Computed values

With r2SCAN ΔSCF on HSE06 geometries, we obtain for a Zr atom (bonded to 6 O at 2.08 to 2.22 Å and 1 H at 2.15 Å; bonded to the added H; 4.8 Å into the amorphous ZrO2 from the interface) at interstitial H (charge -1; 4.0 Å into the amorphous ZrO2 from the interface) in a stack of amorphous ZrO2 on amorphous Al2O3 (remark: atoms' shifts narrowly missed their lab check; one small model of the interface; includes a wider rearrangement of the stack) a core-level Zr 3d binding-energy shift (relative to the mean line inside the amorphous ZrO2 without the defect) of -0.21 eV.